BaSrPCl (P4/mmm) | DFT-r2SCAN | lowest optical phonon at the zone centre (negative if imaginary) 43.51 cm⁻¹
Pb2AlSbO6 (P4/mmm) | DFT-PBEsol | lowest optical phonon at the zone centre (negative if imaginary) 29.12 cm⁻¹